Simulation summary

At the LDA level, wurtzite AlN doped with 33.3% Lu on the cation sites ((0001) film, equibiaxial strain +1%, one SQS realization, cell contents Al32Lu16N48) (remark: the same calculation in r2SCAN+rVV10 missed its lab check) shows an optical permittivity perpendicular to c of 5.44 and an optical permittivity along c of 5.67.
At the HSE06-D3(BJ)//r2SCAN+rVV10 level, the reaction Zn* + 2 F* + Htfac(g) → Zn vacancy + ZnF(tfac)(g) + HF(g) (tfac = trifluoroacetylacetonate) at a top Zn atom (originally bonded to 4 F and 1 O) on fluorinated wz-ZnO(10-10), 11.9 F nm⁻² (lateral cell area of 1.34 nm²) (remark: r2SCAN+rVV10 missed its lab check on which materials etch; the surface is metastable, as it has a lower form) shows an overall reaction energy per atom removed of 2.08 eV.
According to rev-vdW-DF2, the fragmentation of adsorbed SiF3CH3 into CH3 and SiF3 adspecies on Si-terminated TiSi2(111), Strukturbericht C54 has a C-Si distance in the transition state (breaking bond) of 2.15 Å, a magnitude of the transition state's imaginary frequency (rigid slab) of 183 cm-1, a net Bader charge on the adsorbate in the transition state of -0.36 e and a zero-point correction to the forward barrier of -0.04 eV.
According to rev-vdW-DF2, the Cl_Ti defect 3.8 Å beneath the Si/Ti-terminated (0001) surface of Ti5Si3 (remark: this method missed its lab check on pure metals) has a substitution energy (Cl taken from gaseous HCl minus ½ H2, Ti returned to solid Ti) of 4.27 eV.
According to HSE06-D3//r2SCAN+rVV10, BuNH2 adsorbed on β-Si3N4(0001) with 6.0 NH2 and 6.0 NH per nm² (molecular adsorption, coverage 0.67 nm⁻²) (remark: not checked against measurements) has an adsorption energy (negative if bound) of -0.52 eV.
At the HSE06//r2SCAN+rVV10 level, initially bare Ge(100), with buckled dimers (p(2×2)), after adsorbing 0.8 HCl per nm² (1.28 nm² cell) (remark: r2SCAN+rVV10 missed its lab check on level shifts) shows a shift of the vacuum level from the unmodified surface (against the potential deep in the slab) of 0.31 eV.
At the r2SCAN+rVV10 level, atomic Cl on bare m-WO3 (001) (0.92 adsorbates per nm²) (remark: not checked against measurements) shows an adsorption energy (negative if bound) of -0.67 eV and an adsorption energy (against half a free Cl2 molecule) of 0.64 eV.
At the HSE06 on r2SCAN geometries level, a Zn atom (bonded to 3 O; to 4 O without the defect; 2.41 Å from the defect) at an O vacancy (charge 0; the missing O was bonded to 1 In, 1 Ga and 1 Zn; nearest metals In at 1.7 Å, Ga at 1.7 Å, Zn at 2.4 Å, Ga at 3.0 Å and Zn at 3.7 Å) in low-density amorphous InGaZnO4 (4.75 g/cm³) (remark: such values missed their lab check; a learned potential made the glass) shows a quadrupole coupling C_Q of ⁶⁷Zn of 48.8 MHz.
According to HSE06, an O vacancy (charge +1; the missing O was bonded to 1 In, 1 Ga and 1 Zn; nearest metals In at 2.2 Å, Ga at 2.5 Å, Zn at 2.6 Å, Zn at 2.7 Å and In at 3.4 Å) in amorphous multicomponent oxide with In, Ga and Zn cations in a mole ratio of 3:2:1 (remark: not checked against measurements; a learned potential made the glass; it may ionize in a larger cell) has an energy relative to the mean of the two neighbouring charge states (positive if this form is never stable) of 0.18 eV.
According to r2SCAN-D4//PBE0-D3(BJ), gaseous Ru(mmp)2 (mmp: 1-methoxy-2-methyl-2-propoxo) has an energy of the broken-symmetry singlet relative to the triplet of 10.8 kJ/mol.
According to rev-vdW-DF2, cyclo[CH2CH2CH2CH2CHCH] adsorbed on Al-terminated γ-TiAl(110) (remark: this method missed its lab check on binding energies) has a harmonic free energy of adsorption at 10 Pa (200 °C) of 0.61 eV, a harmonic free energy of adsorption at 10 Pa (300 °C) of 0.84 eV and a harmonic free energy of adsorption at 10 Pa (400 °C) of 1.07 eV.
According to ωB97M-V//r2SCAN+rVV10, the etch step HBr(g) → Br (on 1 Zn) + H (on 1 S) (HBr splitting its H-Br bond, starting over Zn and S) on bare zinc-blende ZnS(110) (lateral cell area of 1.22 nm²) (remark: not checked against measurements) has an adsorption energy before reaction (negative if bound) of -0.42 eV and a reaction energy (from the separated reactants to the product) of -0.51 eV.
According to LAK on r2SCAN geometries, an In atom (bonded to 5 O; 2.73 Å from the defect) at interstitial H (charge -1; as H on metal; nearest metals Zn at 1.6 Å, Zn at 1.7 Å, In at 2.7 Å, In at 3.4 Å and Ga at 3.6 Å) in amorphous multicomponent oxide with In, Ga and Zn cations in a mole ratio of 5:1:6 (remark: such values missed their lab check, which had only other elements; a learned potential made the glass; usually not the lowest form at this charge; includes a lasting rearrangement of the glass) has a quadrupole coupling C_Q of ¹¹⁵In of 136 MHz.
According to HISS, a Si dangling bond (backed by three Si) near the interface of Al2O3 on Si(001) (0.9 Å into the Si from interface 1, the upper (001) face of Si against Al2O3) (remark: one site in one model; shallow levels aren't counted) has a stable charge with the Fermi level at the VBM of Si of 1 e and a stable charge with the Fermi level at the CBM of Si of -1 e.
At the transition-state theory on rev-vdW-DF2//r2SCAN+rVV10 (no better than guessing on published processes) level, the initial uptake of pentakis(dimethylamido)tantalum after the inhibitor acetic acid (100 Pa; a full layer wherever it stays) on bare Cu(111) versus methylated amorphous SiO2 (SiOCH model) with 2.8 Si-CH3 per nm² and 1.4 OH per nm² (partial pressure of the precursor: 10 Pa) (remark: this method missed its lab check on sticking probabilities; first steps on ideal surfaces, not a film's selectivity; one patch of a glass that a learned potential made; the limits are for a further step that takes 1 s or no time; the slab may have a lower form; this approach missed its lab check on selectivity; uptake on Cu(111) is rough) shows a lower limit of log10 of the uptake rate on Cu(111) over that on SiOCH (150 °C) of -24.9, a lower limit of log10 of the uptake rate on Cu(111) over that on SiOCH (250 °C) of -20.1, a upper limit of log10 of the uptake rate on Cu(111) over that on SiOCH (150 °C) of -16.8 and a upper limit of log10 of the uptake rate on Cu(111) over that on SiOCH (250 °C) of -13.6.
At the r2SCAN+rVV10 on rescaled PBEsol geometries level, atomic hydrogen adsorbed on the (0001) surface of Ru (P6_3/mmc, #194) (H adsorbed in an fcc hollow at the close-packed B-type step ({111}-like microfacet) and coordinated to 2 edge and 1 terrace Ru, one adsorbate per 8.1 Å of step, unreconstructed stepped (01-19) surface, alternating A- and B-type steps, average terrace width 10.5 Å) (remark: not checked against measurements) shows an energy relative to its best terrace site of -0.04 eV.
At the r2SCAN level, Si segregant at the N-terminated Cu(111)/TiN(111) coincidence interface (solute coverage 1 atom per 0.66 nm², 4:3 coincidence cell, 30° rotation, TiN strained -2.4% and -2.4%) (remark: this method missed its lab check; an idealized interface, with no sites tried inside the TiN) shows a Rice-Wang change in the work of separation per solute atom (negative if embrittling) (solute on the Cu fracture surface) of -0.19 eV and a change in the work of separation per area (solute on the Cu fracture surface) of -0.05 J/m².
At the r2SCAN+rVV10 level, a shorted capacitor of wurtzite Al0.67Sc0.33N (0001) between Pt(111) electrodes (12 cation planes thick, ordered alloy with zigzag chains of the rarer cation, fcc Pt strained to fit the film, abrupt single-domain model, at the interface that the polarization points toward) (remark: not checked against measurements) shows a distance from the film's outermost cations to the electrode's first plane of 2.41 Å, a buckling of the electrode's first plane of 0.08 Å, a Bader charge of the nearer half of the electrode of -5.27 e/nm², a mean Bader charge of the film's outermost N of -2.18 e and a greatest height of the film's N beyond its outermost cations of -0.46 Å.
According to HSE06 on r2SCAN geometries, bulk InAs (F-43m) in which 3.7% of the indium sites are occupied by magnesium (impurity density 6.6×10²⁰ cm⁻³) (neutral dopant repeated periodically, cell clamped at the dopant-free r2SCAN+rVV10 lattice, SO coupling ignored) (remark: not checked against measurements) has a number of free holes per dopant of 1 and a theoretical band gap of the undoped host of 0.394 eV.
At the harmonic transition-state theory on rev-vdW-DF2 level, the reaction SiH4* → SiH3* + H* on Ni/Si-terminated NiSi(111) precovered with 1.3 (Cp) per nm² (simulation cell of 1.54 nm² in the surface plane) (remark: this method missed its lab check on clean surfaces' barriers; the barrier may be too low, as DFT didn't follow the whole path) shows a log10 of the backward rate constant in s⁻¹ (300 °C, per site at unit coverages) of 0.4 and a log10 of the reaction probability per collision from the gas (300 °C, if the layer doesn't block it) of -1.5.
According to HSE06 on r2SCAN+rVV10 geometries, polar orthorhombic (Pca21) HfO2 with Zr on 50% of the cation sites (cell relaxed to zero stress, single Hf16Zr16O64 SQS, lowest-energy polarization inversion path found with no imposed uniformity, 32 f.u.) has a theoretical band gap (at the transition state) of 5.67 eV.
According to RPBE, oxygen at the Σ9 (221)[1-10] symmetric tilt grain boundary in bcc molybdenum (0.89 nm² per solute atom) (remark: only its sign in r2SCAN was checked against measurements) has a Rice-Wang change in the work of separation per solute atom (negative if embrittling) (solute left where the cleavage finds it) of -1.17 eV.
According to r2SCAN, ZrO2 in the polar orthorhombic Pca2_1 structure with La replacing 6.25% and Al replacing 6.25% of the cations, charge-balanced by vacancies on 3.12% of the O sites (stress-free, Zr28La2Al2O62 SQS supercell, one configuration) (remark: not checked against measurements; the polar phase is strongly distorted) has a mean optical permittivity of 4.82.
At the r2SCAN+rVV10 level, isolated Fe atom on a suspended pristine 1H-MoSe2 monolayer (in its adsorbed configuration) (remark: this method missed its lab check) shows a distance from the sheet's mid-plane of 2.59 Å.